Calculations on GeSi3O8 (space group P-4) with HSE06@PBE yield a calculated widest gap near the Fermi level of 7.113 eV and a calculated gap between filled and empty levels of 7.113 eV.